| compound | symmetry | system | theory | ΔH_sol(As) [eV] | As dissolution enthalpy under solute-saturated conditions [eV] | relaxation volume of the As solute [Å³] | solution enthalpy difference (at saturation minus from the element) [eV] |
|---|---|---|---|---|---|---|---|
| NiCoSi2 | Pmn2_1, #31 | dilute limit of As doping | DFT (r2SCAN) | 0.26 | 0.43 | 3.1 | 0.17 |
| NiRuSi2 | P21 | dilute As solute | DFT (r2SCAN) | 0.79 | 1.06 | 3.1 | 0.27 |
| IrGe | Pnma, #62 | dilute limit of As doping | DFT (r2SCAN) | -0.68 | 0.15 | -0.3 | 0.83 |
| NiCo3Si4 | P2_1, #4 | dilute limit of As doping | DFT (r2SCAN) | 1.52 | 1.68 | 3.6 | 0.17 |
| Co3FeGe4 | R3, #146 | dilute limit of As doping | DFT (r2SCAN) | 0.34 | 0.65 | 2.0 | 0.31 |
| B20 iron monosilicide | - | dilute limit of As doping | DFT (r2SCAN) | 0.75 | 0.86 | 2.9 | 0.11 |